{"formula": "tetragonal HfZrSb", "sg": "I4/mmm", "xc": "r2SCAN", "density [g/cm³]": 9.71, "cohesive energy [eV/atom]": 5.52, "states at Fermi level [per eV per atom]": 0.566}
{"formula": "InP: InP with 3 P removed, in charge state +1, structure 0c8445", "xc": "PBEsol", "energy from the start [eV]": 0.22}
{"formula": "Na3VO4", "sg": "P-421c", "xc": "r2SCAN", "net magnetic moment [μB per atom]": 0.0}
{"formula": "Si grown at 900 °C and doped with In to 10^18 cm⁻³", "xc": "r2SCAN", "remark": "in holes, at the solubility limit", "log10 of the doping limit per cm³": 17.09}
{"formula": "Ca3Sb2", "sg": "Pnma", "xc": "r2SCAN+rVV10", "formation energy [eV per atom]": -1.2, "measured": "Ca3Sb2 (phase not stated): formation enthalpy = -174 kcal/mol (298 K)"}
{"formula": "Cu3Zn/Cu(111), 100 °C, 10000 Pa", "xc": "PBE", "lowest exchange energy with the second layer [eV]": 0.15, "barrier of O + H [eV]": 1.11, "log10 of the cleaning time in seconds": 1.09}
{"formula": "cubic zinc hexafluorostannate", "sg": "Pn-3", "case": "Mn_Zn", "xc": "r2SCAN, against HSE06's band edges", "defect's donor level, below the conduction-band bottom [eV]": 3.04, "defect's deepest level, from the nearer band edge [eV]": 3.04}
{"formula": "orthorhombic Ca3PN", "sg": "Pnma", "xc": "r2SCAN+rVV10", "density [g/cm³]": 2.66, "energy above competing phases [meV/atom]": -118, "cohesive energy [eV/atom]": 4.28}
{"formula": "SiC: 4H-SiC with 2 C and 3 O added, in charge state −1, structure 003beb", "xc": "PBEsol", "energy from the start [eV]": 0.00}
{"formula": "ThNF", "sg": "F-43m", "xc": "the learned potential PET-MAD, at its own relaxed structure and not DFT's", "volume in a learned potential, at its own relaxed structure [Å³ per atom]": 15.24, "formation energy in a learned potential, at its own relaxed structures [eV per atom]": -3.003, "energy above rivals in a learned potential, at its own relaxed structures [meV per atom]": 157}
{"formula": "Cu3Au-type Pt3Pb (111) surface", "xc": "r2SCAN", "work function [eV]": 4.8}
{"formula": "tetragonal Ru2AlGe2", "sg": "P4/mmm", "xc": "r2SCAN", "density [g/cm³]": 8.38, "energy above competing phases [meV/atom]": 33, "cohesive energy [eV/atom]": 5.23, "states at Fermi level [per eV per atom]": 0.35}